{"formula": "bare Cu(111) substrate", "case": "ordered monolayer of the phosphonic acid C8H19O3P (R-PO(OH)2 → RPO3H* + ½ H2, R = octyl), 2-molecule cell, 5.21 molecules/nm²", "xc": "rev-vdW-DF2", "number of gauche bonds in the tails [per cell]": 0, "mean number of bonds to the surface [per molecule]": 3, "mean bond length from the molecule's O to the surface's Cu [Å]": 2.16}